Relaxed structures from a DFT study of the aqueous cleavage of the Hf-O bond of HfF3-OHf(OH)3 (a cluster model of HfO2) by HF with H3O⁺; 3 further explicit waters, its parts already together

They can include metastable forms and fragments. Learned potentials proposed many of the starting structures.

The reactants' complex (4 F, 13 H, 2 Hf and 8 O atoms, charge +1, singlet), relaxed in B3LYP-D4 in a continuum of water:
27
pbc="F F F"
O -2.951 0.407 -1.429
Hf -1.283 0.424 -0.416
O -0.244 2.021 -1.494
O 0.304 0.946 1.11
O -0.191 -0.927 -1.335
Hf 1.377 -2.088 -1.321
F 0.421 -3.829 -1.338
F 2.069 -2.491 0.515
F 2.194 -2.495 -3.076
F 2.062 1.936 -0.558
O 0.434 -1.446 2.401
O -2.277 2.036 0.855
O 2.714 -0.33 -1.337
O -1.858 -1.025 1.142
H -3.831 0.79 -1.526
H -0.627 2.914 -1.498
H 0.556 0.19 1.694
H -2.617 -0.838 1.719
H -3.038 2.55 0.542
H 1.122 1.311 0.677
H 1.072 -1.96 1.861
H 0.74 2.099 -1.214
H -1.785 2.594 1.479
H 2.484 0.616 -1.016
H 3.67 -0.386 -1.483
H 0.579 -1.694 3.326
H -1.098 -1.325 1.722

The products' complex (4 F, 13 H, 2 Hf and 8 O atoms, charge +1, singlet), relaxed in B3LYP-D4 in a continuum of water:
27
pbc="F F F"
O 0.194 -1.283 1.285
Hf 0.417 -1.406 -0.733
O -1.265 -2.984 -0.733
O -1.353 -0.06 -1.036
O 1.601 0.228 -0.842
Hf -0.373 2.868 1.79
F -1.571 3.078 3.351
F 1.187 3.671 2.729
F -0.972 4.519 0.877
F -1.726 1.628 0.9
O 0.874 2.559 -0.029
O 1.68 -2.866 -0.932
O 0.515 0.96 2.441
O 0.104 -1.501 -2.991
H -0.294 -1.927 1.817
H -2.127 -2.754 -0.349
H -1.558 0.589 -0.308
H -0.608 -1.001 -3.426
H 2.547 0.208 -1.048
H -2.194 -0.376 -1.401
H 1.171 1.64 -0.356
H -1.049 -3.875 -0.409
H 2.113 -3.674 -1.225
H 0.374 0.045 1.992
H 1.374 0.94 2.89
H 0.774 3.131 -0.806
H 0.163 -2.357 -3.446

An intermediate (4 F, 13 H, 2 Hf and 8 O atoms, charge +1, singlet), relaxed in B3LYP-D4 in a continuum of water:
27
pbc="F F F"
O 0.482 1.407 1.488
Hf -1.099 0.897 0.359
O -2.804 0.047 -0.908
O -0.356 1.932 -1.415
O -0.105 -0.759 -0.572
Hf 1.406 -2.182 0.084
F 2.889 -3.241 0.868
F 0.131 -2.532 1.632
F 2.505 -1.434 -1.435
F 0.675 -3.665 -1.001
O 1.947 1.125 -2.304
O -2.379 2.281 0.819
O 2.218 -0.496 1.316
O -1.704 -0.644 1.844
H 0.57 2.122 2.133
H -3.723 0.306 -0.728
H 0.54 1.635 -1.798
H -1.083 -1.419 1.893
H -0.253 -0.808 -1.531
H -0.404 2.9 -1.461
H 2.032 1.129 -3.27
H -2.819 -0.888 -1.171
H -3.164 2.838 0.803
H 2.637 -0.695 2.168
H 1.604 0.3 1.458
H 2.146 0.204 -2.027
H -1.887 -0.359 2.755

An intermediate (4 F, 13 H, 2 Hf and 8 O atoms, charge +1, singlet), relaxed in B3LYP-D4 in a continuum of water:
27
pbc="F F F"
O -2.485 -0.568 -2.207
Hf -1.465 0.093 -0.699
O -0.648 1.976 -1.544
O -0.877 0.991 1.286
O 0.337 -0.597 -0.995
Hf 2.187 -0.125 -0.45
F 1.975 1.709 -1.353
F 3.263 -0.839 -1.969
F 1.715 0.814 1.315
F 2.39 -1.837 0.628
O 0.043 -2.519 1.893
O -3.238 1.408 -0.161
O 4.272 0.584 0.249
O -2.012 -1.562 0.625
H -3.115 -0.88 -2.864
H -1.021 2.845 -1.326
H -1.321 0.711 2.102
H -2.554 -2.281 0.262
H -3.189 2.164 0.447
H 0.104 0.962 1.45
H 0.888 -2.322 1.432
H 0.344 2.045 -1.52
H -3.948 1.595 -0.797
H 5.1 0.217 -0.1
H 4.456 0.883 1.154
H 0.032 -3.481 2.015
H -1.231 -1.984 1.125

An intermediate (4 F, 13 H, 2 Hf and 8 O atoms, charge +1, singlet), relaxed in B3LYP-D4 in a continuum of water:
27
pbc="F F F"
O 0.816 -0.458 -2.311
Hf 1.149 -1.318 -0.484
O 1.905 0.729 0.057
O 1.404 -1.569 1.744
O -0.976 -0.004 0.348
Hf -1.863 1.951 -0.632
F -3.583 0.96 -0.665
F -2.509 3.55 -1.569
F -2.107 2.607 1.215
F 0.095 2.478 -0.642
O -0.234 0.223 2.879
O -0.189 -2.744 -0.598
O -1.322 0.879 -2.473
O 2.862 -2.21 -0.817
H 1.521 0.02 -2.772
H 1.296 1.469 -0.202
H 0.888 -0.947 2.322
H 3.084 -3.144 -0.941
H -0.775 0.14 1.324
H 2.31 -1.601 2.093
H -0.867 -0.022 3.574
H 2.173 0.893 0.976
H -1.119 -2.958 -0.456
H -0.453 0.314 -2.463
H -1.992 0.392 -2.978
H 0.128 1.085 3.142
H -1.644 -0.714 0.331

The reactants' complex (4 F, 13 H, 2 Hf and 8 O atoms, charge +1, singlet), relaxed in B3LYP-D4 in a continuum of water:
27
pbc="F F F"
O -2.806 1.347 -1.46
Hf -1.385 0.954 -0.177
O -0.056 2.56 -0.662
O -0.178 0.791 1.728
O -0.22 -0.299 -1.125
Hf 1.009 -1.765 -0.64
F -0.471 -2.799 0.275
F 1.548 -1.102 1.22
F 0.957 -2.922 -2.259
F 2.186 2.003 -1.302
O 2.747 -3.162 -0.14
O -2.596 2.127 1.335
O 2.574 -0.44 -1.46
O -2.377 -0.893 0.636
H -3.675 1.713 -1.661
H -0.109 3.44 -0.259
H 0.528 0.094 1.669
H -2.82 -0.875 1.501
H -2.416 2.262 2.279
H -3.48 2.482 1.15
H 3.374 -3.017 0.587
H 0.959 2.341 -0.941
H -0.627 0.667 2.58
H 2.439 0.581 -1.403
H 3.514 -0.633 -1.32
H 3.173 -3.767 -0.77
H -1.794 -1.69 0.617
